Computed values

| Formula | Symmetry | Case | Method | Remark | Isotropic component of the germanium-73 hyperfine tensor [MHz] | Uniaxial part (A∥ − A_iso)/2 of the Ge-73 hyperfine tensor [MHz] |
|---|---|---|---|---|---|---|
| zinc-blende SiGe | - | Cu_{Si}, an ordered alloy, charge -2, spin 1/2, about Cs symmetry, nucleus: Ge with 4 Si at 2.40 to 2.41 Å, 3.99 Å from the atom with the most spin, mean of 2 alike | PBEsol on HSE06 geometries | the isotropic part lacks core polarization | -7.10 | -1.43 |
| alpha-quartz GeO2 | P3_121 | Vac_{O}–Vac_{O} pair, charge -1, spin 1/2, about C2 symmetry, nucleus: Ge with 3 O at 1.80 to 1.82 Å, 2.74 Å from the atom with the most spin, mean of 2 alike | PBEsol on HSE06 geometries | the isotropic part lacks core polarization | -345 | -4.43 |
| α-quartz SiO2 | - | Ge_{Si}–N_{O} pair, charge +1, spin 1, about C1 symmetry, nucleus: Ge with 3 O at 1.70 to 1.71 Å and 1 N at 1.90 Å, part of the defect, 1.9 Å from the atom with the most spin | r²SCAN on HSE06 geometries | the isotropic part lacks core polarization | 10.6 | 0.51 |
| Ge | - | Vac_{Ge}, at the measured lattice, charge -3, spin 1/2, about C1 symmetry, nucleus: Ge with 4 Ge at 2.46 to 2.53 Å, 2.53 Å from the atom with the most spin | r²SCAN on HSE06 geometries | probably depends on the cell's size; sensitive to the k-mesh; rough, as it's sensitive to the k-mesh; the isotropic part lacks core polarization | -22.0 | -3.03 |